Simulation summary

Crystal & Space group & System & Theory & Specific surface energy [J m⁻²] \\
\hline
Sr$_{2}$FeNbO$_{6}$ (strontium iron niobium oxide) & Fm$\bar{3}$m, #225 & (111)-oriented surface, top layer a half-occupied layer of Fe, then SrO$_{3}$ & r2SCAN+U & 1.52 \\